Task: estimate the HSE06 on r²SCAN geometries result for an O atom (neighbours Ga at 1.84 Å (which has 4 O), Zn at 1.94 Å (4 O), In at 2.05 Å (3 O); 3.66 Å from the defect) at an O vacancy holding one H (charge 0; as H on metal; the missing O was bonded to 2 In and 2 Zn; nearest metals Zn at 1.8 Å, Zn at 2.0 Å, Ga at 3.3 Å, In at 3.3 Å and In at 3.4 Å) in low-density amorphous InGaZnO4 (5.24 g/cm³) (remark: a learned potential made the glass; it may ionize in a larger cell; this form is never the stable one in HSE06).
Answer: local s spin magnetization inside the PAW sphere 0.010 electrons and α minus β p-electron population in the atom's PAW sphere 0.084 electrons

Task: estimate the LAK on r²SCAN geometries result for a Zn atom (neighbours O at 1.96, 1.99 and 2.36 Å; nearest metal Zn at 2.86 Å; 1.81 Å from the defect) with the most spin in its sphere at an O vacancy (charge +1; the missing O was bonded to 2 Ga and 2 Zn; nearest metals Zn at 1.8 Å, Zn at 1.8 Å, Ga at 2.1 Å, Ga at 2.4 Å and Ga at 3.5 Å) in amorphous Ga-Zn oxide (Ga:Zn = 2:1) (remark: a learned potential made the glass; this form is never the stable one in HSE06).
Answer: local s spin magnetization inside the PAW sphere 0.105 electrons, α minus β p-electron population in the atom's PAW sphere 0.057 electrons and l = 2 spin population in the atom's PAW augmentation sphere 0.004 electrons